First-principles data

The (11-20) surface of GdInN2 in R-3m (7.0 Å film) was studied in PBE, where its highest spin magnetic moment among all atomic sites equals 6.764 Bohr magnetons.

Hf substituting for Nb (site 1 of 2) in TiNb2TaC4 in P2/m (25% Hf) was studied in r2SCAN, where its electronic density of states near the Fermi level (within about 0.4 eV) equals 0.303 states/eV per atom.